First-principles data

Q: What does r2SCAN with HSE06 band edges give for Al on Y's site in Y4Al2O9 [P21/c] (site 4e at 0.02 0.1 0.31) (remark: further charges may be stable)?
A: The ε(0/2-) − Ev is 5.71 eV and the Ec − ε(0/2-) is 0.32 eV.

Task: estimate the r2SCAN result for a dilute Cu solute in V5S4 [I4/m] (remark: it replaces S).
Answer: heat of solution ΔH_sol at the solubility limit 1.33 eV and volume change 1.2 Å³ per solute atom